Computed values

As replacing N in Ga4Al2N3P3 [R3] (site fraction 1/6) was studied in HSE06, where its computed largest gap near E_F equals 0.352 eV and its computed HOMO-LUMO gap equals 0.352 eV.
stillwellite-type SrBPO5 was studied in r2SCAN, where its computed largest gap near E_F equals 6.283 eV and its computed HOMO-LUMO gap equals 6.283 eV.